{"formula": "gaseous AlCl2(NHtBu)", "case": "name: (tert-butylamido)dichloroaluminium", "xc": "ωB97M-V//ωB97X-D3(BJ)", "change in the cation's energy on relaxing from the neutral's geometry [eV]": -0.54}
{"formula": "SiH3SiH2SiH2 adsorbed on Si-terminated CoSi2(111) precovered with 16.1 Si per nm²", "case": "1.12 nm² cell", "xc": "rev-vdW-DF2", "shortest bond from adsorbate Si to surface Si [Å]": 2.36, "longest Si-H bond length within the adsorbate [Å]": 1.50, "longest Si-Si bond length within the adsorbate [Å]": 2.36}
{"formula": "bare Cu(111) slab", "case": "Cl atom (bonded to Si; one of 2 alike) of intact adsorbed SiCl2, coverage 1.14 per nm²", "xc": "RPBE ΔSCF on r²SCAN+rVV10 geometries", "remark": "not checked against measurements; at best metastable, as a reacted form is lower", "core-level Cl 2p3/2 binding-energy shift (relative to Cl bonded to Si in gaseous SiCl2, after adding the adsorbate-free surface's work function) [eV]": -2.58}
{"formula": "gas-phase ligand-exchange reaction SiCl4 + BH3 → SiHCl3 + BH2Cl", "xc": "transition-state theory with Eckart tunneling on ωB97M-V//ωB97X-D3(BJ)", "remark": "not checked against measurements", "log10 of the rate constant in cm³ molecule⁻¹ s⁻¹ (100 °C, high-pressure limit)": -21.9, "log10 of the rate constant in cm³ molecule⁻¹ s⁻¹ (200 °C, high-pressure limit)": -20.0, "log10 of the rate constant in cm³ molecule⁻¹ s⁻¹ (300 °C, high-pressure limit)": -18.7, "log10 of the rate constant in cm³ molecule⁻¹ s⁻¹ (400 °C, high-pressure limit)": -17.8}
{"formula": "a regular Hf-O bond near the interface of amorphous HfO2 on amorphous SiO2", "case": "2.1 Å into the amorphous HfO2 from interface 1, total charge 0, reaction: among the atoms of Hf-O + NH3, a step that breaks Hf-O, Hf-O, Hf-O, Hf-O, Hf-O, Hf-O, Hf-O and N-H and forms Hf-O, Hf-N, Hf-O and O-H", "xc": "r²SCAN+rVV10", "remark": "one path at one site in one model; an end point may not be fully relaxed; not checked against measurements", "reaction energy (final less initial state) [eV]": 2.52}
{"formula": "W(110) with a (2×1) array of threefold-coordinated O adatoms at a coverage of 0.5 ML", "case": "tetrakis(dimethylamido)hafnium adsorbed, 1.13 nm² cell", "xc": "r²SCAN+rVV10", "remark": "the adsorbed molecule has a nearly broken bond", "shortest distance from the molecule's Hf to the surface's O [Å]": 2.20, "shortest distance from the molecule's N to the surface's W [Å]": 2.30, "elongation of the molecule's most stretched Hf-N bond on adsorption [%]": 21, "net Bader charge of the adsorbed molecule [e]": 0.28}
{"formula": "interstitial C at the Σ9 (114)[1-10] symmetric tilt grain boundary in bcc Mo", "case": "one C atom per 0.21 nm² of boundary, pulled along its normal at 0 K with the lateral lattice held, 36-site bicrystal 4.5 Å across at its narrowest with boundaries 14 Å apart", "xc": "GGA-PBEsol", "remark": "not checked against measurements; usually a few % past an instability", "ideal tensile strength (the highest normal stress) [GPa]": 38.9}
{"formula": "Rh(acac)3 on the H-covered Rh(111) surface (H coverage 7.6 nm⁻²)", "case": "1.57 nm² cell, acac: acetylacetonate", "xc": "rev-vdW-DF2", "shortest bond from adsorbate C to surface Rh [Å]": 2.16, "shortest bond from adsorbate O to surface Rh [Å]": 2.03, "longest C-C bond length within the adsorbate [Å]": 1.52, "longest Rh-O bond length within the adsorbate [Å]": 2.07, "longest C-O bond length within the adsorbate [Å]": 1.41}